Simulation summary

CaPd12 in P6/mmm; PBEsol; compression modulus: 164 GPa
GeCr₂VSe₂S₄ in P1, No. 1; MACE-MPA-0 (machine-learned potential); compression modulus: 64 GPa
ScSb₃Se₄TeS in Pm, No. 6; PET-OMat-S+D3(BJ) (machine-learned potential); compression modulus: 34 GPa
Rb3KZn2SnPb in Pm; PET-OMat-S (machine-learned potential); compression modulus: 12 GPa
In8TeSeS2 in Cm; PET-OMAD-S (machine-learned potential); compression modulus: 37 GPa
BiSc₅ in Cmmm, No. 65; MACE-MPA-0 (machine-learned potential); compression modulus: 55 GPa
ZnMgSi₂P₄ in I4̄, No. 82; PBEsol; compression modulus: 84 GPa
LaAu2ZnGa in I-4m2; PET-OMat-S (machine-learned potential) (remark: doubtful: it relaxed to a cell whose proportions differ from the given one's by over 8%); compression modulus: 83 GPa
In₄NP₂As in Cm, No. 8; PBEsol; compression modulus: 72 GPa
CrNaF₆ in Fm3̄m, No. 225; SevenNet-l3i5 (machine-learned potential); compression modulus: 21 GPa
V5MnRu6 in Cmmm; PBEsol (remark: not the ground state); compression modulus: 266 GPa
AlSiS₃ in P3̄1m, No. 162; HSE06; compression modulus: 74 GPa
Zr3TiTa2Ge4 in Amm2; PBEsol; compression modulus: 160 GPa
Pt₄PdMn in C2/m, No. 12; PBEsol (remark: not the ground state); compression modulus: 239 GPa
ZnHgBa4Cu2O8 in I4/mmm; MACE-MPA-0 (machine-learned potential); compression modulus: 62 GPa
Zn₂Ag₂Ba in Fmmm, No. 69; PBEsol; compression modulus: 55 GPa